At the RPBE-D3//r2SCAN+rVV10 level, TaCl$_5$ on hydroxyl-covered monoclinic HfO$_2$ ($\bar{1}$11) with μ1-OH, bridging OH and H$_2$O densities of 2.3, 2.3 and 2.3 nm⁻², respectively (coverage 0.76 per nm², intact) (remark: not checked against measurements; a bond of the surface opens) shows an electronic adsorption energy ΔE$_{ads}$, exothermic negative of -2.05 eV.
At the r2SCAN+rVV10 level, AlEt3 adsorbed on bare Si(100), with buckled dimers (p(2×2)) (coverage 0.85 per nm², intact) (remark: this method missed its lab check; counts from the monomer, though the vapour can be largely dimers; at best metastable, as a reacted form is lower in r2SCAN+rVV10) shows an electronic adsorption energy ΔE$_{ads}$, exothermic negative of -1.48 eV.
At the RPA@PBEsol//r2SCAN+rVV10 level, AlMe2Cl/Ge(100)-(2×1):Cl with one Cl on each dimer atom (coverage 0.78 per nm², intact) (remark: not checked against measurements; counts from the monomer, though the vapour can be largely dimers; at best metastable, as a reacted form is lower in r2SCAN+rVV10) shows an electronic adsorption energy ΔE$_{ads}$, exothermic negative of -0.46 eV.
According to ωB97M-V//r2SCAN+rVV10, H$_2$ on beta-Si$_3$N$_4$ (0001) having 6.0 NH$_2$/nm² plus 6.0 NH/nm² (coverage 0.67 per nm², intact) (remark: not checked against measurements) has an electronic adsorption energy ΔE$_{ads}$, exothermic negative of -0.07 eV.
According to RPBE-D3//r2SCAN+rVV10, CF$_4$ on non-crystalline Al$_2$O$_3$ with 7.2 F per nm² (coverage 0.90 per nm², intact) (remark: not checked against measurements; one small patch, and a learned potential made the glass; the surface is metastable, as it has a lower form) has an electronic adsorption energy ΔE$_{ads}$, exothermic negative of -0.17 eV.
According to rev-vdW-DF2, NMe3 adsorbed on bare cubic TaN(100), distorted (coverage 0.65 per nm², intact) (remark: the same calculation in r2SCAN+rVV10 missed its lab check; the thin slab distorts; the surface is metastable, as it has a lower form) has an electronic adsorption energy ΔE$_{ads}$, exothermic negative of -1.27 eV.
According to HSE06-D3//r2SCAN+rVV10, H2O adsorbed on bare β-Ga2O3(010) (coverage 0.73 per nm², intact) (remark: the surface is metastable, as it has a lower form) has an electronic adsorption energy ΔE$_{ads}$, exothermic negative of -1.65 eV.
According to r2SCAN+rVV10//rev-vdW-DF2, adsorbed MoO$_2$Cl on Mo(321) (remark: the same calculation in rev-vdW-DF2 missed its lab check) has an adsorbate binding energy (negative = attractive) of -7.12 eV and a ΔE$_{form}$ (ref. Mo(s), HCl(g), H$_2$O(g), H$_2$(g)) of -5.17 eV.
At the RPBE-D3//r2SCAN+rVV10 level, SiMe3(OEt) adsorbed on amorphous SiO2 with 2.1 OSiMe3 and 2.1 OH per nm² (coverage 0.69 per nm², intact) (remark: not checked against measurements; one small patch, and a learned potential made the glass; the surface is metastable, as it has a lower form) shows an electronic adsorption energy ΔE$_{ads}$, exothermic negative of -0.93 eV.
At the rev-vdW-DF2 level, adsorbed Al(C$_2$H$_5$)$_3$ on the Al/Ni-terminated (110) surface of NiAl at a cyclopentadienyl precoverage of 1.8 nm⁻² (1.64 nm² cell) (remark: this method missed its lab check on clean surfaces) shows an adsorbate binding energy (negative = attractive) of -1.21 eV.
At the r2SCAN+rVV10 level, BEt3 adsorbed on bare Cu(111) (coverage 1.14 per nm², intact) (remark: this method missed its lab check) shows an electronic adsorption energy ΔE$_{ads}$, exothermic negative of -0.86 eV.
According to RPBE//rev-vdW-DF2, H2 adsorbed on Ru(0001) precovered with 2.5 chd per nm² (1.59 nm² cell, chd: 1,3-cyclohexadiene) (remark: the same calculation in rev-vdW-DF2 missed its lab check on clean surfaces; an adsorbed state may be short-lived) has an adsorbate binding energy (negative = attractive) of 0.00 eV.